{"compound": "reaction Mo(cyclo[CCHCHCHCHCH])(C6H6)* → Mo(C6H6)* + cyclo[CCHCHCHCHCH]* on Mo/Si-terminated tetragonal MoSi2(110)", "method": "rev-vdW-DF2", "remark": "this method puts whole depositions too far uphill", "ΔE_rxn (species adsorbed separately) [eV]": 0.03}
{"compound": "Al–CH3CH(CH2)CH3 bond scission in adsorbed Al(CH3CH(CH2)CH3)2(EtCp) giving Al(CH3CH(CH2)CH3)(EtCp)* + CH3CH(CH2)CH3* on Ni2Al3(10-11) with Al termination", "method": "RPBE//rev-vdW-DF2", "remark": "this method puts whole depositions too far uphill; an adsorbate's ring lies on the surface, and has nearly left its metal", "ΔE_rxn (species adsorbed separately) [eV]": -0.57}
{"compound": "the reaction NH3* + F* → NH2* + HF* on Ru(0001) precovered with 11.8 F per nm²", "system": "1.02 nm² cell", "method": "rev-vdW-DF2", "remark": "not checked against measurements; an adsorbed state may be short-lived", "ΔE_rxn (species adsorbed separately) [eV]": 0.55}
{"compound": "scission of surface-bound CC(O)O into surface-bound CO2 and a carbon adatom on Ir(100)", "method": "r2SCAN+rVV10//rev-vdW-DF2", "remark": "not checked against measurements", "ΔE_rxn (species adsorbed separately) [eV]": -0.72}
{"compound": "NiSi(010) surface step SiCl3CH2CHCH2(ad) → SiCl2CH2CHCH2(ad) + Cl(ad) (Ni/Si-terminated, cell edges b < a < c)", "method": "r2SCAN+rVV10//rev-vdW-DF2", "remark": "not checked against measurements", "ΔE_rxn (species adsorbed separately) [eV]": -1.27}
{"compound": "decomposition of SiH3CH3* to CH3* + SiH3* on t-WSi2(112) with Si termination and a precoverage of 18.5 W/nm²", "system": "1.24 nm² surface supercell", "method": "r2SCAN+rVV10//rev-vdW-DF2", "remark": "not checked against measurements; an adsorbed state may be short-lived; it may split as it lands; the layer is metastable", "ΔE_rxn (species adsorbed separately) [eV]": -1.11}
{"compound": "Al(C2H5)3_ads + CuI_ads → Al(C2H5)3I_ads + Cu_ads on mixed Al/Cu-terminated η2-CuAl(001) (b < c < a)", "method": "RPBE//rev-vdW-DF2", "remark": "this method puts whole depositions too far uphill", "ΔE_rxn (species adsorbed separately) [eV]": 0.49}
{"compound": "MoCl2(ads) → MoCl(ads) + Cl(ads) on Si-terminated Mo5Si3(110)", "method": "r2SCAN+rVV10//rev-vdW-DF2", "remark": "this method puts whole depositions too far uphill", "ΔE_rxn (species adsorbed separately) [eV]": 0.31}
{"compound": "reaction Ta(NH2)Cp(CO)3* → TaCp(CO)3* + NH2* on N-terminated ε-TaN(10-11)", "method": "r2SCAN+rVV10//rev-vdW-DF2", "remark": "this method puts whole depositions too far uphill", "ΔE_rxn (species adsorbed separately) [eV]": -1.81}
{"compound": "reaction Ni(dmap)2* → Ni(CH3N(CH3)CH2C(CH3)O)(dmap)* + H* on Al/Ni-terminated NiAl(110) precovered with 4.9 Al(CH3) per nm²", "system": "1.64 nm² cell, dmap: 1-dimethylamino-2-propoxide", "method": "rev-vdW-DF2", "remark": "this method puts whole depositions too far uphill; the layer rearranges into a higher form than its reference, and a lower one may exist; an adsorbed state may be short-lived; close to its periodic image, so may depend on the cell's size", "ΔE_rxn (species adsorbed separately) [eV]": 0.40}
{"compound": "reaction Ti(N(CH3)2)2Cl2* + H* → Ti(N(CH3)2)Cl2* + HN(CH3)2* on Si/Ti-terminated C54-TiSi2(131) (axes a < b < c)", "method": "r2SCAN+rVV10//rev-vdW-DF2", "remark": "this method puts whole depositions too far uphill", "ΔE_rxn (species adsorbed separately) [eV]": -1.14}
{"compound": "step in which adsorbed CHCHCCCHCHCC and adsorbed O react to give adsorbed CCHCCCHCHCC and adsorbed OH on Rh(100)", "method": "RPBE//rev-vdW-DF2", "remark": "not checked against measurements", "ΔE_rxn (species adsorbed separately) [eV]": -0.02}
{"compound": "Si2Cl6(ads) → 2 SiCl3(ads) on CoSi2(110) with Co/Si termination", "method": "r2SCAN+rVV10//rev-vdW-DF2", "remark": "not checked against measurements", "ΔE_rxn (species adsorbed separately) [eV]": -1.75}
{"compound": "reaction Mo(PhMe)2* → Mo(cyclo[C(CH2)CHCHCHCHCH])(PhMe)* + H* on Mo(110) precovered with 9.1 O per nm²", "system": "1.75 nm² surface supercell", "method": "optB88-vdW//rev-vdW-DF2", "remark": "this method puts whole depositions too far uphill; includes a transfer of charge that depends on the cell, and is probably overstated", "ΔE_rxn (species adsorbed separately) [eV]": -1.13}
{"compound": "amorphous MgSiO3", "system": "reaction Si-O + HCl → Si-Cl + H-O of one molecule with one Si-O bond, at one 1.57 Å bond picked for a low transition state, with the attacked Si bonded to 4 O, and the leaving O to 1 Si and 1 Mg at an angle of 117° to the bond", "method": "r2SCAN on r2SCAN+rVV10 geometries", "remark": "the same calculation in r2SCAN+rVV10 missed its lab check on reaction energies; a learned potential made the glass; other bonds change too; the search is unsure in glasses with a metal; the molecule splits at another bond first; the attacked bond doesn't fully break", "net reaction energy E_rxn (reference: molecule in vacuum and empty glass matrix, negative values favorable) [eV]": 1.47}
{"compound": "bond cleavage in SiH3SiH* to yield SiH3* and SiH* on the Si-terminated HfSi(210) slab (bulk cell with b < c < a)", "method": "r2SCAN+rVV10//rev-vdW-DF2", "remark": "not checked against measurements; an adsorbate has partly split", "ΔE_rxn (species adsorbed separately) [eV]": 0.15}
{"compound": "(110)-oriented RuAl with a clean surface", "system": "etch step CF4(g) → CF3 (on 2 Ru) + F (on 1 Al and 1 Ru) (CF4 breaking its C-F bond), surface unit cell of 1.00 nm²", "method": "r2SCAN+rVV10", "remark": "not checked against measurements; its electronic state is in doubt; r2SCAN+rVV10's magnetism here may be an artefact", "ΔE from the separated reactants to the product [eV]": -1.40}
{"compound": "reaction Sc(Me-amd)Cp2* → Sc(Me-amd)(Cp)* + (Cp)* on Sc/Si-terminated ScSi(010) (axes c < a < b)", "system": "Me-amd: N,N'-dimethylacetamidinate", "method": "r2SCAN+rVV10//rev-vdW-DF2", "remark": "this method puts whole depositions too far uphill; an adsorbate's ring lies on the surface, and has nearly left its metal", "ΔE_rxn (species adsorbed separately) [eV]": -0.68}
{"compound": "hydrogenated a-SiC containing 42 atom % H (Si40C44H60 supercell)", "system": "reaction Si-CH3 + CH3OH → Si-OCH3 + CH4 of one molecule with one Si-CH3 bond, at a representative 1.88 Å Si–C bond, with the attacked Si coordinated by 4 C, and the leaving C by 3 H and 1 Si at 106°, 108° and 120° to that bond", "method": "rev-vdW-DF2 on r2SCAN+rVV10 geometries", "remark": "the same calculation in r2SCAN+rVV10 missed its lab check on reaction energies; the glass is a bond-switching model", "energy change on reaction (starting from the free gas and the empty glass, by-product lost to the gas phase, negative if energetically favoured) [eV]": -1.22}
{"compound": "H/Ge(111) at a coverage of one H on every top-layer Ge atom", "system": "etch step (*Ge)GeHCl2 → *GeCl + GeHCl(g) (GeHCl leaving), 1.25 nm² supercell", "method": "HSE06-D3(BJ)//r2SCAN+rVV10 with a ωB97M-V cluster correction", "remark": "r2SCAN+rVV10 missed its lab check on desorption", "energy of reaction to form the isolated products [eV]": 1.65, "energy required to desorb the volatile reaction product [eV]": 0.54}
{"compound": "dissociation of adsorbed Ir(CH2CHCH2) into adsorbed Ir(CH2CHCH) and adsorbed H on the Si-terminated (011) surface of IrSi (b < a < c setting) precovered with 2.5 Cl per nm²", "system": "1.57 nm² surface supercell", "method": "r2SCAN+rVV10//rev-vdW-DF2", "remark": "this method puts whole depositions too far uphill", "ΔE_rxn (species adsorbed separately) [eV]": 0.40}
{"compound": "hydroxylated rutile SnO2(110) with 4.7 terminal and 4.7 bridging OH groups per nm²", "system": "reaction O-H* + O-GaEt2* → (O)2GaEt* + C2H6 (later ligand exchange; following O-H* + GaEt3 → O-GaEt2* + C2H6; the grafted Ga is bonded to one O and one OH of the surface), surface cell area 1.29 nm²", "method": "r2SCAN+rVV10", "remark": "not checked against measurements; other bonds change too; sensitive to the slab's thickness", "reaction energy ΔE_r to the isolated products [eV]": 0.65, "reaction energy with products still adsorbed [eV]": 0.53, "energy needed to release the adsorbed product into the gas phase [eV]": 0.12}
{"compound": "reaction H2* → 2 H* on Al/Ir-terminated IrAl(110) precovered with 8.8 Cl per nm²", "system": "1.02 nm² surface supercell", "method": "rev-vdW-DF2", "remark": "not checked against measurements; the surface itself rearranges", "ΔE_rxn (species adsorbed separately) [eV]": -0.24}
{"compound": "(100) face of MgO with no preadsorbed species", "system": "etch step *MgCl + HCl(g) → *MgCl-Cl + H (on 1 O) (HCl splitting its H-Cl bond; once the site has reacted with 1 HCl), 1.41 nm² supercell", "method": "HSE06-D3(BJ)//r2SCAN+rVV10", "remark": "not checked against measurements; other bonds change too", "reaction energy ΔE_r (product relative to isolated reactants) [eV]": -1.07}
{"compound": "reaction ZrCp2Cl2* → Zr(cyclo[CCHCHCHCH])CpCl2* + H* on Al-terminated D023-ZrAl3(110)", "method": "r2SCAN+rVV10//rev-vdW-DF2", "remark": "this method puts whole depositions too far uphill", "ΔE_rxn (species adsorbed separately) [eV]": -0.26}
{"compound": "AlH3I* + Cu* → AlH2I* + CuH* step on Al/Cu-terminated θ-phase CuAl2(101)", "method": "r2SCAN+rVV10//rev-vdW-DF2", "remark": "this method puts whole depositions too far uphill", "ΔE_rxn (species adsorbed separately) [eV]": -0.12}
{"compound": "reaction Ti(CH2)(CH3)Cp2* → Ti(CH3)Cp2* + CH2* on Si/Ti-terminated Ti5Si3(0001)", "method": "optB88-vdW//rev-vdW-DF2", "remark": "this method puts whole depositions too far uphill; a bond is so stretched that an adsorbate may be little more than its pieces; the program warned about an electronic state; an adsorbate's ring lies on the surface, and has nearly left its metal", "ΔE_rxn (species adsorbed separately) [eV]": -1.75}
{"compound": "Si(110) with all other surface sites terminated by H", "system": "reaction Ge2H5* + H* → GeH2* + GeH4(g) (elimination from an adsorbed fragment; the group's GeH3 leaves with the other site's H, and its Ge atom bonds to that site) at two bonded surface atoms (Si-Ge2H5 and Si-H), 1.25 nm² surface cell", "method": "HSE06-D3(BJ)//r2SCAN+rVV10", "remark": "not checked against measurements", "reaction energy ΔE with the products at infinite separation [eV]": 1.98, "ΔE_rxn to the adsorbed products, prior to product desorption [eV]": 1.75, "energy change on desorption of the product molecule (adsorbed → gas) [eV]": 0.23}
{"compound": "amorphous Si2N2O", "system": "reaction Si-O + CH3OH → Si-OCH3 + H-O of one molecule with one Si-O bond, at one 1.63 Å bond picked for a low transition state, with the attacked Si bonded to 3 O and 1 N, and the leaving O to 2 Si at an angle of 122° to the bond", "method": "r2SCAN+rVV10", "remark": "this method missed its lab check on reaction energies; a learned potential made the glass; the attacked bond doesn't fully break", "net reaction energy E_rxn (reference: molecule in vacuum and empty glass matrix, negative values favorable) [eV]": -0.56}
{"compound": "β-Si3N4(0001) slab with 6.0 NH2 and 6.0 NH surface sites per nm²", "system": "reaction N-H* + N-Zr(NMe2)3* → (N)2Zr(NMe2)2* + HNMe2 (later ligand exchange; following N-H* + Zr(NMe2)4 → N-Zr(NMe2)3* + HNMe2; the grafted Zr is bonded to one NH and one NH2 of the surface), 1.50 nm² surface cell", "method": "r2SCAN+rVV10", "remark": "not checked against measurements; may be largely strain", "reaction energy ΔE with the products at infinite separation [eV]": 0.73, "ΔE_rxn to the adsorbed products, prior to product desorption [eV]": -0.01, "energy change on desorption of the product molecule (adsorbed → gas) [eV]": 0.74}
{"compound": "the reaction AlH(CH3)2* → AlH(CH3)* + CH3* on Al-terminated Al3Ta(110) precovered with 8.6 Cl per nm²", "system": "1.4 nm² cell", "method": "optB88-vdW//rev-vdW-DF2", "remark": "this method puts whole depositions too far uphill; the surface itself rearranges; the layer rearranges into a lower form than its reference; an adsorbed state may be short-lived; the layer has a lower arrangement that the search missed; may include a further rebuilding of the surface", "ΔE_rxn (species adsorbed separately) [eV]": 0.60}
{"compound": "reaction HfCpCl3* → HfCl3* + (Cp)* on Hf/N-terminated HfN(100)", "method": "r2SCAN+rVV10//rev-vdW-DF2", "remark": "this method puts whole depositions too far uphill", "ΔE_rxn (species adsorbed separately) [eV]": 0.33}